Calculated properties

crystal  symmetry  case  theory  remark  result
tistarite (dititanium trioxide)  -  Y substitutional on Ti (YTi), 1/16 substitution  DFT-r2SCAN  -  substitution energy E_sub -0.5 eV
RhPt3Pd3  R-3  neutral Rh vacancy (VRh), 28-atom supercell  DFT-PBEsol  -  DOS near E_F (about ±0.4 eV) 1.525 states/eV per atom
CaMgLaAg  P4mm  neutral Ca vacancy (VCa), 32 atoms per supercell, pure elements as reference  PET-OMat-S (machine-learned potential)  -  ΔE_f 1.3 eV
CuSiAsS  R3m  -  PET-OMAD-S (machine-learned potential)  without LO-TO splitting  ω_max(Γ) 546 cm⁻¹
RuRhPt2Al4  P4mm  Au substituting for Ru, 1 in 4  PET-OMat-S (machine-learned potential)  -  substitution energy E_sub 1.3 eV
NbNi  Pmma  -  DFT-r2SCAN  -  volume 14 Å3/atom
YFBr2  Immm  two-dimensional (2D) nanosheet, number of layers: 1  HSE06+D3  -  computed minimum direct band gap 5.327 eV
Pt5S8Se2  P-3m1  Br substitutional on Se (BrSe), 1/6 substitution  DFT-r2SCAN  doubtful: it includes the strain energy of another functional's geometry  substitution energy E_sub 0.6 eV